Simulation summary

When a neutral nitrogen vacancy in Hf₄CNS₂ [No. 164] (32-atom cell, from the pure elements) is calculated with LDA (remark: doubtful: it includes the strain energy of another functional's geometry), the formation energy is 4.54 eV.